Calculated properties

compound; space group; method; formation enthalpy [eV per atom]
orthorhombic Ca6SiGeO2; Imm2, #44; SevenNet-l3i5 (machine-learned potential); -1.52
Cd3Hg3SSe5; P3m1; DFT-PBE; -0.41
tetragonal Ba2NiO3F; P4/nmm, #129; PBE+U; -2.57
orthorhombic Ta3V3Sb2; Pmm2, #25; PET-OMat-S (machine-learned potential); -0.08